{"formula": "Cd4HgSeTe4", "sg": "#44", "xc": "PBEsol", "average volume per atom [Å³ per atom]": 33.0}
{"formula": "NbW3S7Te", "sg": "#156", "case": "phosphorus on the sulfur site (PS) (site 4 of 7), 1/21 substitution", "xc": "rVV10", "substitution energy [eV]": 1.56}
{"formula": "ScFeC2", "sg": "#129", "case": "(100) facet, 9.9-Å-thick slab", "xc": "r2SCAN", "magnetization M [μ_B/atom]": 0.49}
{"formula": "Sr4RuGaO8", "sg": "#65", "case": "neutral strontium monovacancy (VSr) (site 1 of 2), 28-atom host supercell, chemical potentials taken from the elemental phases", "xc": "r2SCAN", "remark": "not the ground state", "ΔEf [eV]": 8.35}